Simulation summary

clean W(110) vs. a-Si3N4, σ(NH2) = 4.3 nm⁻², σ(NH) = 4.3 nm⁻², initial uptake of tris(dimethylamino)silane after the inhibitor aniline (100 Pa; a full layer wherever it stays), P_prec = 10 Pa
functional: transition-state theory on rev-vdW-DF2//r²SCAN+rVV10 (no better than guessing on published processes)
remark: this method missed its lab check on sticking probabilities; first steps on ideal surfaces, not a film's selectivity; one patch of a glass that a learned potential made; the reference surface relaxed to a lower form; the slab has a lower form; this approach missed its lab check on selectivity; uptake on W(110) is rough
log10 of the uptake selectivity for W(110) over Si3N4 (ratio of rates) at 150 °C: 6.6
log10 of the uptake selectivity for W(110) over Si3N4 (ratio of rates) at 250 °C: 5.0
log10 of the uptake selectivity for W(110) over Si3N4 (ratio of rates) at 350 °C: 4.0